DFT results

crystal & symmetry & case & functional & remark & result & experiment \\
\hline
CHf₄N₆Ti₃ & R3m, rhombohedral & S replacing N (site 2 of 6), 5.56% S substitution & HSE06 & - & average DOS within approximately ±0.4 eV of the Fermi level 0.276 states/eV per atom & - \\
Si11C & P3m1 & - & PBEsol & - & average DOS within approximately ±0.4 eV of the Fermi level 0.086 states/eV per atom & - \\
NPtRhSr₂ & P4/mmm, tetragonal & - & revTPSS & - & average DOS within approximately ±0.4 eV of the Fermi level 0.399 states/eV per atom & - \\
Ga2AlSb3 & Cm & Si substituting for Al (site 2 of 2), 25% Si & r²SCAN & - & cell length a 18.92 Å; cell length b 4.365 Å; c 8.743 Å; mean distance between the dopant and its 4 nearest neighbours 2.652 Å; relative change in volume per atom 0.497 % & - \\
ordered Sc₀.₂₅Ga₀.₁₂₅Al₀.₆₂₅N & Cm, monoclinic & neutral Ga interstitial, 32-atom simulation cell, with respect to the elemental phases & PBEsol & - & formation energy E_f 7.28 eV & - \\
C₇Si₅Ti₂ & R3m, rhombohedral & - & BLYP & doubtful: it includes the strain energy of another functional's geometry & formation energy per atom -0.23 eV per atom & - \\
rubidium aluminate (RbAlO₂) & I4̄2d, tetragonal & (110) facet, d_slab = 4.0 Å & HSE06 & - & calculated direct gap Eg,dir 3.900 eV & - \\
cubic spinel cadmium indate & - & - & HSE06 & - & cell length a 9.190 Å; density 6.950 g cm⁻³; ⟨dNN⟩ 2.185 Å; average distance d_avg from In to the 6 nearest atoms 2.182 Å & a = 9.165 Å (spinel), density = 6.92 g/cm³ (spinel, powder) \\
gold monoiodide (AuI) & Cmme, orthorhombic & - & r2SCAN+D3(BJ) & - & calculated width of the largest electronic gap close to EF 1.423 eV; calculated E_gap (HOMO-LUMO) 1.423 eV & - \\
Al₃Pt₄Zn & I4/mmm, tetragonal & (100) facet, d_slab = 6.0 Å & PBEsol & - & surface energy σ 1.76 J/m2 & - \\
Bi₂CaO₆ & P3̄1m, trigonal & (112̄0) facet, d_slab = 8.3 Å & MACE-MPA-0 (machine-learned potential) & - & surface energy σ 0.82 J/m2 & - \\
Ca₂Rh & I4/mcm, tetragonal & (101) facet, d_slab = 4.6 Å & HSE06 & - & work function φ 2.89 eV & - \\
Al₂Mo₇Nb₅Pt₂ & Pm, monoclinic & neutral Al vacancy defect (next to 7 Mo and 5 Nb), 32-atom simulation cell, with respect to the elemental phases & PBEsol & - & formation energy E_f 4.16 eV & - \\
IrNi₂PdSi₂ & P4mm, tetragonal & neutral Ni-on-Pd antisite defect, 24 atoms per supercell & mTASK & - & average DOS within approximately ±0.4 eV of the Fermi level 0.340 states/eV per atom & - \\
ordered In₀.₅Ga₀.₅As & I4̄2d, tetragonal & (110) facet, d_slab = 6.2 Å & r²SCAN & - & surface energy σ 0.67 J/m2 & - \\
AsKLi₂ & Pmmn, orthorhombic & - & r²SCAN & - & formation energy per atom -0.71 eV per atom & - \\